{"formula": "GaIn₃PAs₃", "sg": "Cm", "case": "-2% biaxial strain in the (001) plane", "xc": "BEEF-vdW", "energy relative to the unstrained cell [meV/atom]": 6.566, "mean in-plane stress, positive in tension [GPa]": -1.909}